DFT (PBEsol) run on CuGaSSe (space group P3m1), (11-20) surface, 3.9 Å film finished: electron affinity = 3.7 eV
r2SCAN meta-GGA run on L12 PtFe3(111) (space group Pm-3m, No. 221), 4.3 Å slab finished: calculated band gap Eg = 0.0 eV
r2SCAN+SOC run on NbS2, neutral Nb-on-S antisite in a sheet, 36-atom cell finished: density of electronic states g(E) within roughly 0.4 eV on either side of the Fermi level = 0.565 states/eV per atom
DFT (PBEsol) run on FeMn(110) (space group P4/mmm, No. 123), 8.6 Å slab (remark: doubtful) finished: density of electronic states g(E) within roughly 0.2 eV on either side of the Fermi level = 1.805 states/eV per atom
DFT (PBEsol) run on NaSbSeTe (space group R3m, No. 160) finished: c33 = 46.09 GPa, c44 = 19.40 GPa, isotropic Poisson ratio (VRH) = 0.264, speed of sound (longitudinal, polycrystalline) = 3.419 km/s, shear sound speed (polycrystalline) = 1.936 km/s, θD from elastic constants = 211.1 K
DFT (PBE) run on Al4CuRu (space group P4/nmm, No. 129) finished: density of electronic states g(E) within roughly 0.4 eV on either side of the Fermi level = 0.436 states/eV per atom
DFT (PBE) run on Ru2GeSi(100) (space group P2_1, No. 4), 9.5 Å slab finished: electron work function = 4.6 eV
r2SCAN meta-GGA run on AlInN2, slab cut parallel to the (010) plane, slab thickness of about 12 Å, indexed in the ordered cell, In atoms nearest the surface replaced with Sc finished: electron affinity = 2.1 eV
MS2 run on A15 trimolybdenum silicide (space group Pm-3n, No. 223), neutral interstitial oxygen atom (O_i), 32-atom simulation cell finished: density of electronic states g(E) within roughly 0.4 eV on either side of the Fermi level = 0.455 states/eV per atom
r2SCAN meta-GGA run on WRuO4 (space group Cmmm), (100) surface, 6.8 Å film finished: electron work function = 5.8 eV
PBE+D3 run on CuPt-ordered InGaSb2 (space group R3m), (11-20) surface, 11.4 Å film finished: electron affinity = 4.1 eV
PBE0@PBE run on zincblende SiGe(110), H-passivated thin film, t = 7.9 Å finished: calculated min. direct gap = 2.609 eV
DFT (PBEsol) run on Zn2Ga3AlO8 (space group R-3m) finished: cell length a = 5.877 Å, c = 14.28 Å, calculated density = 5.770 g/cm^3, nearest-neighbor distance averaged over all atoms = 1.952 Å, mean nearest-neighbour (NN) distance of zinc for a coordination number of 4 = 1.969 Å
DFT (PBEsol) run on Pt2Sn2S7Se (space group Cm, No. 8), 2D sheet, 2 ML (remark: doubtful) finished: valence band maximum below the vacuum level = 6.4 eV
DFT (PBE) run on anti-Th3P4-type Bi3La4, yttrium replacing lanthanum (YLa), 1-in-16 replacement finished: substitutional energy = 0.3 eV
DFT (PBE) run on 4H-germanium, antimony at a substitutional site (SbGe) (site 2 of 2), 1-in-32 replacement finished: calculated energy of the lowest unoccupied state relative to the highest occupied state = 0.000 eV